Computed values

aniline adsorbed on Si(111), with one CH3 on each top Si atom (associative (non-dissociative) adsorption at 0.87 nm⁻²) was studied in r²SCAN+rVV10, where its shortest adsorbate-surface C(ads)···H(surf) contact (non-bonded) equals 2.87 angstrom.
cyclohexene adsorbed on α-cristobalite SiO2(101) with 4.9 single silanols per nm² (associative (non-dissociative) adsorption at 0.61 nm⁻²) was studied in r²SCAN+rVV10, where its shortest adsorbate-surface C(ads)···H(surf) contact (non-bonded) equals 2.12 angstrom.
Within r²SCAN+rVV10, benzene adsorbed on amorphous Si3N4 with 4.3 NH2 and 4.3 NH per nm² (coverage 0.86 per nm², intact) (remark: one small patch, and a learned potential made the glass; the surface is metastable, as it has a lower form) is found to have a shortest adsorbate-surface C(ads)···H(surf) contact (non-bonded) of 2.61 angstrom.